Computed values

Compound, Space group, Method, Formation energy [eV atom⁻¹], observed
ScTi3Co4, "P4/mmm, no. 123", r²SCAN, -0.38, -
Bi2In3S7, "Cmc21, no. 36", r2SCAN+rVV10, -0.52, -
Li3Cd2IrO6, "C2/m, no. 12", r²SCAN, -1.45, -
KNa2CrF6, "P21/c, no. 14", r2SCAN+U, -3.07, -
MgPu2Cl6, "C2/m, no. 12", r2SCAN+rVV10, -2.20, -
Ba3EuIr2O9, "C2/c, no. 15", r²SCAN, -2.24, -
SrPbBr4, "C2/m, no. 12", r2SCAN+rVV10, -1.69, -
TiZn2Sn, "P4/mmm, no. 123", r²SCAN, -0.21, -
Sr2Rh5B2, "R-3m, no. 166", r²SCAN, -0.50, -
Y3AsS2, P-3m1, r²SCAN, -2.13, -
LaMg3Si2, C2/m, r²SCAN, -0.39, -
Cu2AlF6, "Pnnm, no. 58", r2SCAN+U, -2.57, -
C12H8CdN2O3S2, "P-1, no. 2", r2SCAN+rVV10, -0.24, -
thallium(I) hydroxide, "P21, no. 4", r2SCAN+rVV10, -0.89, "TlOH (phase not stated): formation enthalpy -56.9 kcal/mol, or -0.822 eV/atom (298 K)"
cerium phosphate, "P21/c, no. 14", r2SCAN+U, -3.37, "formation enthalpy -1978 kJ/mol (monazite, 298 K)"
SbXe2F9, "Cc, no. 9", r2SCAN+rVV10, -1.60, -
CsK2PdF6, P21/c, r²SCAN, -2.44, -
NaUSb2S6, R3, r2SCAN+rVV10, -0.87, -
RbAcRhO3, "C2/m, no. 12", r²SCAN, -2.12, -
La5PdCu2, "I4/mcm, no. 140", r²SCAN, -0.25, -
CsMgScBr6, "P312, no. 149", r2SCAN+rVV10, -1.89, -
PbUF6, "Cmme, no. 67", r2SCAN+U, -3.49, -
TlYGeSe3, "P21/m, no. 11", r2SCAN+rVV10, -1.12, -
CaMg3Si4O12, "C2, no. 5", r²SCAN, -3.12, -
Y3PdN, "Cmcm, no. 63", r²SCAN, -1.08, -
YIrH3, "Cmcm, no. 63", r²SCAN, -0.72, -
Hf3Zr3CoGa2, "P-62m, no. 189", r²SCAN, -0.37, -
La3Ni4Sn4, "Immm, no. 71", r²SCAN, -0.58, -
Rb5NbS4F2, Amm2, r2SCAN+rVV10, -1.89, -
NaGe3SbTe5, "R3m, no. 160", r2SCAN+rVV10, -0.23, -
Y6Al2Sb, "Immm, no. 71", r²SCAN, -0.48, -
mercurous tungstate, "C2/c, no. 15", r²SCAN, -1.50, Hg2WO4 (phase not stated): formation enthalpy -958 kJ/mol (298 K)